Simulation summary

compound & space group & method & net spin moment [μB per atom] \\
\hline
Na2Bi2Sc3F17 & P-1 & r2SCAN+rVV10 & 0.00 \\
Cr2UO6 & P-31m & r2SCAN+U & 0.00 \\